tetragonal Mg4CuO5 (I4/m, #87) by DFT-PBEsol -> magnetization M 0.03 μB per atom
FeNi2B (Pnma) by DFT-PBEsol -> magnetization M 0.68 μB per atom
Mn4Ru8SbAs3 (Pm-3m), -2.25% uniaxial strain along [001], other dimensions held by BEEF-vdW -> magnetization M 1.00 μB per atom
trigonal SrMn2F6 (P-31m, #162) by DD-r2SCANH -> magnetization M 1.11 μB per atom
Mn2C (Pnnm), +1.6% uniaxial strain along [010] by WC -> magnetization M 0.98 μB per atom
tetragonal WFe3Ni4 (I4/mmm, #139), at 8 GPa by MS-PBEl -> magnetization M 1.03 μB per atom
tetragonal UFe2Si2 (I4/mmm, #139), +0.75% biaxial strain in the (001) plane by DFT (LDA) -> magnetization M 0.00 μB per atom
Fe-langasite Sr3Fe3Si2NbO14, spins up-up-down by DFT (LDA) -> magnetization M 0.22 μB per atom
Fe6CoNi (P-6m2) by SCAN -> magnetization M 2.36 μB per atom
hexagonal Mn4ZnGaN2 (P-6m2, #187) by DFT (r2SCAN) -> magnetization M 1.40 μB per atom
AgFeO2 (P63/mmc), spins up-down-up-down by r2SCAN-L -> magnetization M 0.00 μB per atom
tetragonal AgNi2VS4 (P-42m, #111), -1% biaxial strain in the (001) plane by DFT-PBEsol -> magnetization M 0.20 μB per atom
orthorhombic CrCl2 (Cmc2_1, #36) by DFT (LDA) (remark: not the ground state) -> magnetization M 1.33 μB per atom
tetragonal SmRuGe (P4/nmm, #129) by N12 -> magnetization M 2.01 μB per atom
trigonal HfMoVS6 (P312, #149) by vdW-DF-C09 -> magnetization M 0.00 μB per atom
tetragonal Rb3RhO4 (I4/mmm, #139), on the lattice of Cs3RhO4 by DFT-PBEsol -> magnetization M 0.25 μB per atom
tetragonal Sr2FeIr4Ge3 (P-4m2, #115), -1.5% uniaxial strain along [110] by MGGAC -> magnetization M 0.37 μB per atom
orthorhombic FePtCo14 (Amm2, #38) by hybrid DFT (HSE06) -> magnetization M 1.88 μB per atom
trigonal SrFeCr2O8 (P-3m1, #164), +2% uniaxial strain along [11-20] by DFT (r2SCAN) -> magnetization M 0.33 μB per atom
rhombohedral VIn3O6 (R3, #146), spins alternating (10-11) planes by mBEEF -> magnetization M 0.00 μB per atom
monoclinic LaMnOTe2 (C2/m, #12) by DFT-PBEsol -> magnetization M 0.80 μB per atom
monoclinic V2ReS3Se3 (Cm, #8) by r2SCAN+D3(BJ) -> magnetization M 0.11 μB per atom
tetragonal UPAs (P4/nmm, #129) by DFT-PBEsol -> magnetization M 0.44 μB per atom
rhombohedral Nb6Fe7 (R-3m, #166), at 2 GPa by hybrid DFT (HSE06) -> magnetization M 1.24 μB per atom